Computed values

Q: What does r2SCAN meta-GGA give for an O atom (bonded to 3 In and 1 Zn; 2.80 Å from the defect) at an O vacancy (charge +2; the missing O was bonded to 4 In; nearest metals In at 2.1 Å, In at 2.2 Å, In at 2.4 Å, In at 2.8 Å and In at 3.6 Å) in indium zinc oxide (amorphous, 5 In per 1 Zn) (remark: such values missed their lab check; a learned potential made the glass)?
A: The ¹⁷O NMR quadrupolar coupling parameter C_Q is 4.92 MHz and the quadrupolar asymmetry is 0.50.

Q: What does DFT-LDA give for a (110)-oriented SrTiO3/CaTiO3 perovskite superlattice (1 and 1 cation planes in turn, stress-free) (remark: not checked against measurements)?
A: The energy with respect to 0.5 SrTiO3 + 0.5 CaTiO3 in their perovskite phases is 45.7 meV per formula unit.